G0W0@ωB97X-D3(BJ)//ωB97X-D3(BJ) gives gaseous BBr3(thf) (name: tribromo(tetrahydrofuran)boron) (remark: not checked against measurements) an ionization energy of occupied level 24, counted from the highest, degenerate levels grouped of 26.6 eV and an ionization energy of occupied level 25, counted from the highest, degenerate levels grouped of 34.2 eV.